Calculated properties

Q: What does PBE0 give for cementite (iron carbide) (Pnma)?
A: The spin moment of iron is 2.86 μ_B.